| formula | space group | functional | result |
|---|---|---|---|
| Ba2BiAt | R-3m | r²SCAN+rVV10 | hole effective mass in the ab plane 1.6 mₑ; c-axis hole mass mh,c 2.5 mₑ |
| Ga2MnPoO8 | Cmmm | DFT (r2SCAN) | hole effective mass along the a axis 2.1 mₑ; effective mass of holes in the b direction 3.9 mₑ; c-axis hole mass mh,c 8.4 mₑ |
| Sr2NiSe2O6Cl2 | P21/c | r²SCAN+U | hole effective mass at 19° from [101] 3.1 mₑ; effective mass of holes in the b direction 9.5 mₑ; mh* (21° from a) 18 mₑ |
| ZnLiNaP2O7 | C2221 | DFT (r2SCAN) | c-axis hole mass mh,c 2.9 mₑ; hole effective mass along the a axis 10 mₑ; effective mass of holes in the b direction 14 mₑ |
| barium scandium aluminum selenide (Ba2ScAlSe5) | Cmc21 | r²SCAN+rVV10 | effective mass of holes in the b direction 0.66 mₑ; c-axis hole mass mh,c 2.2 mₑ; hole effective mass along the a axis 2.6 mₑ |
| lanthanum yttrium indium oxide (La2YInO6) | P21/c | DFT (r2SCAN) | mh* (6° from a) 1.6 mₑ; effective mass of holes in the b direction 1.7 mₑ; mh at 6° to the (001) plane normal 2.3 mₑ |
| Cs2RbI3 | P-3m1 | r²SCAN+rVV10 | hole effective mass in the ab plane 2.7 mₑ; c-axis hole mass mh,c 3.2 mₑ |
| bismuth mercury fluoride (Bi2HgF12) | P-1 | r²SCAN+rVV10 | hole effective mass at 11° from [110] 6.5 mₑ; mh at 18° to the (001) plane normal 30 mₑ; hole effective mass at 24° from [1−10] 38 mₑ |
| Si2C3H6Cl4 | P-1 | r²SCAN+rVV10 | mh* (22° from b*) 1.8 mₑ; hole effective mass at 14° from [101] 6.3 mₑ; hole effective mass at 25° from [11−1] 23 mₑ |
| K2Li14Pb3O14 | Immm | DFT (r2SCAN) | hole effective mass along the a axis 2.2 mₑ; c-axis hole mass mh,c 5.1 mₑ; effective mass of holes in the b direction 8.4 mₑ |
| magnesium manganese sulfide (Mg4MnS5) | C2/m | DFT (r2SCAN) | hole effective mass at 9° from [101] 2.0 mₑ; effective mass of holes in the b direction 2.5 mₑ; hole effective mass at 11° from [10−1] 5.5 mₑ |
| 2H-LiTaS2 | P63/mmc | DFT (r2SCAN) | hole effective mass in the ab plane 0.56 mₑ; c-axis hole mass mh,c 0.58 mₑ |